Within PBEsol+D3(BJ), SrMgF4 [P4/mmm] is found to have a hole mass (harmonic mean over directions) of 1.971 m_e. Within PBEsol, lead titanate [Amm2] is found to have a hole mass (harmonic mean over directions) of 0.450 m_e. Within PBEsol+D3(BJ), ordered Al0.5Ga0.5N [P-4m2] (3/3 SL) is found to have a hole mass (harmonic mean over directions) of 0.628 m_e. AlInPAs [R3m] was studied in PBE, where its hole mass (harmonic mean over directions) equals 0.175 m_e.